The band of the rock of CH2 bonded to C and Si (mixed with the rock of CH3 bonded to C; one mode per cell) at the reacting site after the step N-H* + Si(nPr)Cl3 → N-Si(nPr)Cl2* + HCl on β-phase Si3N4 (0001) surface with areal densities of 6.0 NH2/nm² and 6.0 NH/nm² (1.5 nm² cell) was studied in PBEsol (remark: not checked against measurements; the product may have lower forms), where its infrared intensity I⊥ (per cell, field perpendicular to the surface plane) equals 1.1 km/mol. Within r2SCAN molecular dynamics, the recoil ejection of SiF2(OH) from the surface of rearranged amorphous SiO2 with free OH, then modified by adding 5.5 HF per nm² (kick along the outward normal to the group SiF2(OH) as a whole, which has 1 Si-O bond to the surface and whose Si lies 1.40 Å below the highest atom, 1.45 nm² cell at 0 K, one trajectory after a recoil of 14.24 eV) (remark: a learned potential made the glass) is found to have a net rise of the SiF2(OH) over the first 10.3 fs of 0.580 angstrom, a net rise of the SiF2(OH) over the first 19.3 fs of 1.03 angstrom, a net rise of the SiF2(OH) over the first 31.3 fs of 1.55 angstrom, a net rise of the SiF2(OH) over the first 44.8 fs of 2.03 angstrom, a net rise of the SiF2(OH) over the first 62.8 fs of 2.51 angstrom and a net rise of the SiF2(OH) over the first 91.3 fs of 3.02 angstrom. W_Ga-H complex near the a-HfO2/a-InGaZnO4 interface (2.8 Å into the amorphous InGaZnO4 from interface 1) was studied in r²SCAN (remark: one site in one model; includes a wider rearrangement of the stack; an unsure charge correction; its depth differs with its charge; not checked against measurements), where its binding energy (positive if bound) relative to interstitial H 5.8 Å into the amorphous InGaZnO4, Fermi level at the VBM of amorphous InGaZnO4 equals -0.36 eV, its Eb (positive if bound) vs. interstitial H 5.8 Å into amorphous InGaZnO4, EF at mid-gap of amorphous InGaZnO4 equals -0.36 eV and its H binding energy relative to interstitial H 5.8 Å into a-InGaZnO4, positive if bound, EF at the CBM of a-InGaZnO4 equals -0.36 eV. Within DD-r2SCAN, H_{i}-O_{As} in zinc-blende GaAs (space group No. 216) (net spin 1 μB at charge +1 and 0 μB at charge 0, in a metastable form at charge 0) (remark: one charge is never the lowest (negative U); it has rearranged away from the named sites; one vibration describes it poorly; other motions may carry the capture; from an extrapolated curve; such barriers missed their lab check, and real ones can be far lower) is found to have a ΔEb for e⁻ capture (Marcus), initial charge state +1 of 0.00 eV. Within HSE06 ΔSCF on r2SCAN+rVV10 geometries, an F atom (in C5HF6O2; bonded to C; F-C 1.33 Å; one of 3 alike) of reacted hexafluoroacetylacetone (enol) (split into C5HF6O2 (on Hf) and H (on O)) on fluorinated (001) surface of monoclinic HfO2 with a bridging F coverage of 7.6 nm⁻² (coverage 0.95 per nm²) (remark: its lab check passed, but had no case like this; one of several forms of this termination; the surface is metastable, as it has a lower form; other products may be lower) is found to have a binding energy Eb of the fluorine 1s level with respect to the vacuum level of the surface without adsorbates (calibrated to one measured line) of 693.87 eV. Zn on Si's site next to interstitial Li in diamond cubic Si (space group Fd-3m) (charge 0, spin 1/2, about C1 symmetry, nucleus: Zn with 4 Si at 2.31 to 2.50 Å and 1 Li at 2.38 Å, part of the defect, 2.5 Å from the atom with the most spin) was studied in r2SCAN on HSE06 geometries (remark: probably depends on the cell's size), where its eQV_zz/h (⁶⁷Zn) equals 25.9 MHz and its net spin within the atom's Voronoi cell equals 0.071 electrons. An O atom (bonded to 1 In and 2 Ga; 3.57 Å from the defect) at an O vacancy holding one H (charge -1; as H on metal; the missing O was bonded to 2 In and 2 Zn; nearest metals Zn at 1.8 Å, Zn at 2.0 Å, In at 2.1 Å, In at 2.6 Å and Zn at 3.8 Å) in amorphous InGaZnO4 was studied in r²SCAN (remark: not checked against measurements; a learned potential made the glass; it may ionize in a larger cell; metals trap two of the electrons, and in HSE06 such forms are almost never as stable as charge +1; without the cell's charged background, about 0.2 eV higher per unit of positive charge; with the core hole its sign may differ), where its ΔEB(O 1s, initial state) with respect to the pristine-film O average equals 0.18 eV and its O 1s BE shift (initial state only, same atom, defective minus pristine) equals 0.00 eV. H bound to the Ni vacancy in NiSi2 (space group No. 225) (H next to 2 Si, including the vacancy's formation, H taken from H2 gas, removed Ni referred to the pure element) was studied in r²SCAN (remark: not checked against measurements), where its solution energy E_sol excluding zero-point energy equals 3.50 eV and its dissolution energy including zero-point vibrational energy equals 3.53 eV. Within rev-vdW-DF2, an untwisted (0°) bilayer of MgCl2 atop HfS2 with the bottom-to-top stacking sequence AbC BcA (sites lettered from the bottom, anions in capitals, strained to a common lattice) (remark: not checked against measurements) is found to have a calculated electronic band gap of 1.2 eV. Within r2SCAN+rVV10//rev-vdW-DF2, HfH(NH)F/HfN(100) with mixed Hf/N termination (remark: the same calculation in rev-vdW-DF2 missed its lab check) is found to have a formation energy ΔEf with respect to solid hafnium and gaseous HF, NH3 and H2 of -4.47 eV. diffusion of the interstitial N along the coincidence interface of Si-terminated NiSi2(111) with Si-terminated 3C-SiC(111) (matched at 9:13 surface cells, rotated by 13.9°, SiC strained by 2.9% and 2.9%) was studied in PBEsol (remark: the same calculation in r2SCAN missed its lab check; an idealized interface), where its defect segregation energy with respect to bulk NiSi2 (negative = bound) equals -1.73 eV. The etch step (*Ge)GeHCl2 + H2O(g) → *GeH + GeHCl2(OH)(g) (H2O breaking the last Ge-Ge back bond) on Ge(111), with one H on each top Ge atom (1.25 nm² cell) was studied in HSE06-D3(BJ)//r2SCAN+rVV10 with a ωB97M-V cluster correction (remark: r2SCAN+rVV10 missed its lab check on barriers), where its barrier height ΔE‡ above the adsorbed pre-reaction complex equals 2.06 eV, its transition state energy ETS referenced to the free reactants equals 1.83 eV and its backward barrier from the surface-bound products equals 1.59 eV. aqueous-phase Si–N bond breaking by H3PO4 in silicon nitride modeled by the Si(NHSiH3)2(NH2)-NH2 cluster (3 further explicit waters, etchant at 1 mol/L, associative path) was studied in LC-ωPBE-D3(BJ)/SMD//B3LYP-D4 (remark: this method missed its lab check; no saddle was found, so a constrained structure stands in for it), where its G(TS1) − G(separated reactants) for Si–O formation at 25 °C equals 9.5 kJ/mol. Within r²SCAN, the N_{O} defect in ordered Hf0.5Zr0.5O2 (space group No. 7) (polar orthorhombic phase, Hf and Zr in alternate (001) planes, charge +2, at a 3-fold site of O, C1 symmetry, local vibrational mode: the only one, mainly a stretch of O-N) is found to have a fractional contribution of the defect's nitrogen atom to the kinetic energy of the mode of 0.53 and a modal KE fraction (O neighbour, 1.40 Å from defect N) of 0.45. Within LAK on r2SCAN geometries, Pmc2₁ MgZnO2 with an Zr-for-Mg substitution level of 3.12% (6.6×10²⁰ cm⁻³) (ordered alloy, periodic array of neutral dopants, at the undoped r2SCAN lattice, no spin-orbit coupling) (remark: the same calculation in HSE06 missed its lab check) is found to have a calculated dopant-induced band-gap change ΔEg between host-derived band edges of -0.056 eV. CH2OH on the hfac-covered Ru(0001) surface (1.3 hfac nm⁻²) (1.59 nm² cell, hfac: hexafluoroacetylacetonate) was studied in rev-vdW-DF2, where its adsorbate net charge from Bader charge analysis equals -0.16 e, its ΔΦ_ads equals -0.20 eV and its maximum harmonic vibrational wavenumber of the adsorbate equals 3347 1/cm. An N atom (bonded to 2 C and Ti, and to Mo of the surface; one of 2 alike) of intact adsorbed Ti(NMe2)4 on Mo(110)-(2×1)-O (θ = 1/2, 3-fold hollow sites) (coverage 0.89 per nm²) was studied in PBEsol ΔSCF on r2SCAN+rVV10 geometries (remark: not checked against measurements; at best metastable, as a reacted form is lower), where its N 1s BE shift vs. N bonded to 2 C and Ti in Ti(NMe2)4(g) (adsorbate-free surface WF added) equals 0.17 eV. Within r2SCAN+rVV10, Pca2₁ Hf0.5Zr0.5O2 with 12.5% Eu on cation sites, compensated by vacancies on 3.12% of O sites (stress-free, one quasi-random Hf14Zr14Eu4O62 cell) is found to have a mean BEC of Eu of 4.04 e, a mean BEC of Hf of 5.17 e, a mean BEC of Zr of 5.28 e and a mean BEC of O of -2.62 e. Within RPBE + harmonic transition-state theory on rescaled rev-vdW-DF2 geometries and vibrations, H diffusion into the Al/Ru-terminated RuAl(110) surface (1.3 H atoms/nm², from its most stable site on the surface to that up to 2.15 Å deep, no tunneling) (remark: not checked against measurements) is found to have a common logarithm of the first-order rate constant (s⁻¹) at 200 °C of 1.7, a common logarithm of the first-order rate constant (s⁻¹) at 300 °C of 3.7 and a common logarithm of the first-order rate constant (s⁻¹) at 400 °C of 5.1. Within r2SCAN+rVV10, the band of the Mo-O stretch of O bonded to two Ga and Mo (mixed with the Ga-O stretch of O bonded to two Ga and Mo; skeletal bend at Ga bonded to five O; one mode per cell) at the reacting site after the step MoO2Cl2 → MoO2Cl* + Cl* on pristine (010) face of beta-Ga2O3 (1.4 nm² cell) (remark: other bonds also changed, which the equation doesn't show; the product may have lower forms) is found to have a ⟨d⟩ of the stretching bonds of 1.942 angstrom, a longitudinal interatomic force constant (Cartesian IFC) of the bond of 12.3 eV/Å² and a proportion of the band due to the named motion of 43 %. A surface Rh atom (bonded to 9 Rh, and to 2 C of the adsorbate; 0.2 Å above the adsorbate-free surface's top heavy atom; one of 2 alike) beside intact adsorbed CoCp2 on bare (111)-oriented rhodium surface (coverage 1.01 per nm²) was studied in r2SCAN on r2SCAN+rVV10 geometries (remark: partly dissociated, with a bond stretched by over 18%; includes a rearrangement of the slab), where its Bader atomic charge q(Rh) in the electronic ground state equals 0.06 e and its net Bader charge of the core-ionized rhodium atom, core-hole charge included equals -0.06 e. the surface reaction SiH3CH3(ad) → CH3(ad) + SiH3(ad) on Si-terminated CoSi2(111) after deposition of 16.1 Si atoms/nm² (1.12 nm² cell) was studied in r2SCAN+rVV10//rev-vdW-DF2 (remark: not checked against measurements), where its reaction energy with each species adsorbed separately equals -1.23 eV. Within ωB97M-V/SMD//B3LYP-D4, H3PO4-mediated Si–N bond hydrolysis in SiF3–NHSi(CH3)3 (SiCN cluster model) in water (3 further explicit waters, etchant at 1 mol/L, associative path) (remark: this method missed its lab check) is found to have a third-intermediate (adduct) electronic energy relative to the reactants at infinite separation of -120.3 kJ/mol, an electronic energy of the fourth transition state relative to the separated reactants (Si-O breaks and 2 H transfers) of -41.2 kJ/mol, an electronic energy of the fourth intermediate (an adduct) with respect to the isolated reactants of -82.7 kJ/mol, a relative electronic energy of the Si–N bond-breaking transition state TS5 (separated reactants as zero) of -48.4 kJ/mol and an electronic energy of the exit-channel complex relative to the separated-reactant asymptote of -128.9 kJ/mol. Within DLPNO-CCSD(T)/CBS//B3LYP-D4 plus ωB97M-V/SMD solvation, Si-Si bond cleavage in SiF3-SiH2SiH3 (a cluster model of silicon) by F⁻ in aqueous solution (3 further explicit waters, etchant at 1 mol/L, associative path) (remark: this method missed its lab check) is found to have a relative Gibbs energy of intermediate 1 (adduct, 25 °C, separated reactants = 0) of -23.1 kJ/mol, a Gibbs free energy of TS2 (Si–O bond formation) relative to the separated reactants at 25 °C of 3.3 kJ/mol, a G(INT2, adduct) − G(separated reactants) at 25 °C of 0.7 kJ/mol, a TS3 Gibbs energy relative to the reactant asymptote, Si-Si bond rupture, 25 °C of 52.8 kJ/mol, a ΔG(isolated reactants → IM3) at 25 °C (bond broken and new group on the center in IM3) of 27.3 kJ/mol and a Gibbs energy ΔG of the 2-fold H-transfer transition state TS4 referenced to the separate reactants at 25 °C of 29.6 kJ/mol. Within HISS, B on the Si site near the interface of SiO2 on Si(001) (0.6 Å into the Si from interface 1) (remark: one site in one model; one charge is only metastable; the same calculation in HSE06 missed its lab check) is found to have an ε(+1/0) − E_VBM, Si of -0.37 eV. Within r2SCAN with semicore states, a Ga atom (bonded to 5 O at 1.86 to 2.10 Å) in a-Ga-Zn-O (cation ratio Ga:Zn = 2:1) (defect-free, quenched sample 3) (remark: such values missed their lab check; a learned potential made the glass) is found to have a ⁷¹Ga QCC (C_Q) of 18.3 MHz. a V_O filled by one H in amorphous In-La-O, In:La = 5:1 (mean over sites) was studied in HISS (remark: a learned potential made the glass; not checked against measurements; leaves out levels buried in the valence band, so may be too shallow; some of its traps are shallow in r2SCAN, and may ionise in a larger cell), where its filled Kohn-Sham defect level relative to the conduction band minimum, charge -1 equals -1.37 eV. The adsorbed product of the step N-H* + ZnEt2 → N-ZnEt* + C2H6 on NH/TiN(111) (1 ML, bulk-continuation N sites) (coverage 1.08 per nm²) was studied in r2SCAN on r2SCAN+rVV10 geometries (remark: an idealized termination; the product may have lower forms), where its work function (WF) of the surface with the adsorbed species equals 3.10 eV. Within r2SCAN+rVV10, the band of the rock of CH3 bonded to Si (mixed with the antisymmetric Si-C stretch of CH3 bonded to Si; the 3rd highest in wavenumber of 3 such; 2 modes per cell) at the reacting site after the step SiMe3(NMe2) → SiMe3* + NMe2* on bare InAs(110) surface (1.6 nm² cell) (remark: not checked against measurements; the product may have lower forms) is found to have an infrared intensity I⊥ (per cell, field perpendicular to the surface plane) of 0.2 km/mol. Within r2SCAN ΔSCF, an O atom (of a hydroxyl; neighbours Zn at 1.88 Å (which has 4 O), Zn at 1.90 Å (3 O); H at 0.973 Å; 0.97 Å from the defect) at interstitial H (charge -1; as a hydroxyl; nearest metals Zn at 2.4 Å, Zn at 2.4 Å, Ga at 2.5 Å, Zn at 2.9 Å and Zn at 3.1 Å) in a-Ga-Zn-O (cation ratio Ga:Zn = 1:2) (remark: a learned potential made the glass; metals trap two of the electrons, and in HSE06 such forms are almost never as stable as charge +1; includes a lasting rearrangement of the glass; without the cell's charged background, about 0.2 eV higher per unit of positive charge) is found to have an EB(O 1s) − ⟨EB(O 1s, defect-free film)⟩ of 0.68 eV. Within PBEsol ΔSCF on HSE06 geometries, an O atom (bonded to 1 H at 0.97 Å and 2 Si at 1.76 to 1.87 Å; bonded to the added H; 1.0 Å into the amorphous SiO2 from the interface at the Si face (0001) of 4H-SiC) at a regular C-C bond with added 2 H (charge +2; 0.1 Å into the 4H-SiC from the interface at the Si face (0001) of 4H-SiC) in a stack of SiO2/4H-SiC (polar faces, model 4) (remark: atoms' shifts narrowly missed their lab check; one small model of the interface; a bond of the stack has broken; the named bond stays whole, and another breaks) is found to have an O 1s BE shift vs. the same atom without the defect of 3.84 eV, an O 1s ΔBE, initial-state part (with defect minus without, same atom) of 3.64 eV and a contribution of final-state screening to the oxygen 1s XPS shift compared with the same atom without the defect of 0.20 eV. gaseous IrMe(CO)3 (name: tricarbonyl(methyl)iridium) was studied in G0W0@ωB97X-D3(BJ)//ωB97X-D3(BJ) (remark: not checked against measurements), where its vertical ionization energy from occupied level 13 (counted from the HOMO, degenerate levels as one) equals 19.2 eV, its vertical ionization energy from occupied level 14 (counted from the HOMO, degenerate levels as one) equals 19.6 eV, its vertical ionization energy from occupied level 15 (counted from the HOMO, degenerate levels as one) equals 20.0 eV, its vertical ionization energy from occupied level 16 (counted from the HOMO, degenerate levels as one) equals 21.6 eV and its vertical ionization energy from occupied level 17 (counted from the HOMO, degenerate levels as one) equals 35.4 eV.